Simulation summary

## rock-salt AlN, (001) surface plane, 16.2 Å thin film
PBEsol results
average nearest-neighbor distance ⟨dNN⟩: 2.016 Å
separation of the film's two opposite outermost atomic planes: 14.24 Å
minimum interatomic distance: 1.996 Å

## wolframite WNiO4, (001) surface plane, 9.8 Å thin film
HSE06 results
ionization energy: 7.88 eV

## delafossite ScCuO2 (No. 166), neutral O monovacancy (V_O), 28-atom simulation cell, with respect to the elemental phases
SevenNet-0 (machine-learned potential) results
defect formation enthalpy ΔHf: 4.97 eV

## MgAg2Al (Fm-3m)
PBE+D3(BJ) results
remark: doubtful: it includes the strain energy of another functional's geometry
E_f: -0.19 eV atom⁻¹

## InHg (No. 166), (11-20) surface plane, 11.1 Å thin film
PBE+D4 results
workfunction: 3.81 eV

## TiTaCN (R3m), F substituting for C, 1 in 7
PBEsol results
ΔE_sub: -1.24 eV

## Sc2InAlO6 (R3), neutral In vacancy, 40-atom cell, from the pure elements
r2SCAN+D3(BJ)-ATM results
defect formation enthalpy ΔHf: 8.34 eV

## CrSr3N3 (No. 176), (0001) surface plane, 5.3 Å thin film
PBEsol results
remark: doubtful
E_vac − E_CBM: 1.93 eV

## TiWRh2 (P4/mmm)
PET-OMAD-S (machine-learned potential) results
E_f: -0.41 eV atom⁻¹

## ZnGeO3 (No. 155)
PBE results
E_f: -1.49 eV atom⁻¹

## Bi2Sb4Te9, 2D sheet
r2SCAN results
a-axis lattice constant: 4.326 Å
b: 11.47 Å
vertical height h between the lowest and highest atoms: 7.477 Å

## C14 Al2Hf (No. 194), (10-10) surface plane, 4.5 Å thin film
PBEsol results
density of states N(E) averaged over approximately EF ± 0.2 eV: 0.811 states/eV per atom

## Nb3SrO6 (No. 160)
PBEsol results
density of states N(E) averaged over approximately EF ± 0.4 eV: 0.441 states/eV per atom

## A15 AlMo3 (No. 223), neutral Al antisite on the Mo site (Al_Mo), simulation box of 32 atoms
PBE results
density of states N(E) averaged over approximately EF ± 0.4 eV: 0.517 states/eV per atom

## Ga3P2As (No. 36), Zn incorporated on the Ga sublattice (Zn_Ga) (site 2 of 3), dopant: Zn, 8.33%
PBEsol+SOC results
calculated maximum gap around the Fermi energy: 0.984 eV
calculated energy gap between occupied and unoccupied states: 0.000 eV

## Si5Ge4Sn (No. 160)
PET-OMAD-S (machine-learned potential) results
E_f: 0.06 eV atom⁻¹

## IrBa2O4 (No. 139), (001) surface plane, 6.5 Å thin film
r2SCAN results
workfunction: 2.08 eV

## Fe5Mn (No. 10), (100) surface plane, 7.2 Å thin film
PBEsol results
remark: doubtful
average nearest-neighbor distance ⟨dNN⟩: 2.305 Å
separation of the film's two opposite outermost atomic planes: 6.132 Å
minimum interatomic distance: 2.179 Å

## zeta-Fe2N-type W2C
PBEsol results
density of states N(E) averaged over approximately EF ± 0.4 eV: 0.472 states/eV per atom

## InAlS3 (R3c), (11-20) surface, 9.5 Å film
LDA results
E_vac − E_CBM: 5.02 eV

## face-centered cubic Ir, (110) surface plane, 4.1 Å thin film
revPBE results
remark: doubtful: it includes the strain energy of another functional's geometry
surface formation energy: 2.65 J/m²

## Zr2CS MAX phase (P63/mmc)
LDA results
density of states N(E) averaged over approximately EF ± 0.4 eV: 0.198 states/eV per atom

## Al2LaGe2 (No. 164), Lu incorporated on the La sublattice (Lu_La), 1 in every 6 substituted
PBE results
ΔE_sub: 0.82 eV

## Ni6Co3Ru2Fe (No. 8)
PBEsol results
crystal density: 9.886 g/cc
average nearest-neighbor distance ⟨dNN⟩: 2.462 Å
a-axis lattice constant: 4.337 Å
b: 7.516 Å
unit-cell edge length c: 8.238 Å
β (conventional cell): 100.1 °

## Mo2S2SeTe (No. 156), Sb incorporated on the Se sublattice (Sb_Se), 1 in every 4 substituted
r2SCAN+rVV10 results
remark: doubtful: it includes the strain energy of another functional's geometry
ΔE_sub: 1.80 eV

## sinoite (Si2N2O), neutral N monovacancy (V_N), 30-atom simulation cell, with respect to the elemental phases
LDA results
remark: doubtful: it includes the strain energy of another functional's geometry
defect formation enthalpy ΔHf: 6.00 eV

## Ba4SnPbO8 (P2/m)
r2SCAN results
remark: doubtful: it includes the strain energy of another functional's geometry
E_f: -2.36 eV atom⁻¹

## Ge2Al2Se5 (No. 164)
rVV10 results
calculated band gap: 0.00 eV

## PtTiSiGe (No. 31), (100) surface plane, 5.4 Å thin film
PBE results
density of states N(E) averaged over approximately EF ± 0.2 eV: 0.671 states/eV per atom

## VSiC2 (No. 160), (11-20) surface plane, 7.7 Å thin film
PBEsol results
density of states N(E) averaged over approximately EF ± 0.2 eV: 0.411 states/eV per atom

## BaS (P63/mmc), (11-20) surface, 6.6 Å film
r2SCAN results
ionization energy: 3.99 eV
experiment: BaS (cubic, Fm-3m): ionisation energy 4.9 eV (298 K, photoelectric threshold)

## InGaS2 (R3m), sheet, 1 layer
HSE06@PBE results
calculated minimum direct energy gap: 2.963 eV